DFT results

| Formula | Symmetry | Case | Theory | Smallest direct energy gap from single-shot GW with r²SCAN orbitals and eigenvalues [eV] | Smallest vertical gap minus band gap by single-shot GW on r2SCAN orbitals [eV] |
|---|---|---|---|---|---|
| LiGeS2 | P-1, No. 2 | start: r²SCAN | G₀W₀@r²SCAN | 3.63 | 0.00 |